[r2SCAN on r2SCAN+rVV10 geometries] bare m-HfO2(001) surface, surface Hf atom (bonded to 5 O, and to C of the adsorbate; 0.8 Å below the adsorbate-free surface's top heavy atom) beside intact adsorbed AlMe3, adsorbate coverage of 0.95 per nm² (remark: the surface is metastable, as it has a lower form; at best metastable, as a reacted form is lower): Bader charge on Hf in the ground state = 2.58 e, Bader charge of Hf with the core hole (hole charge included) = 2.66 e